Calculated properties

Calculations on a Zn atom (neighbours O at 1.88 and 1.98 Å; H at 1.60 Å; nearest metal In at 2.74 Å; 1.6 Å from the defect) at an O vacancy holding one H (charge 0; as H on metal; the missing O was bonded to 2 In, 1 Ga and 1 Zn; nearest metals Zn at 1.6 Å, In at 2.1 Å, In at 2.7 Å, Ga at 3.2 Å and Zn at 3.5 Å) in low-density amorphous InGaZnO₄ (5.53 g/cm³) with LAK on r²SCAN geometries (remark: a learned potential made the glass; this form is never the stable one in HSE06) yield an integrated s spin density within the atom's PAW sphere of -0.016 electrons, an atomic p spin population (PAW sphere) of 0.016 electrons and a d-projected spin population within the atomic PAW sphere of 0.049 electrons.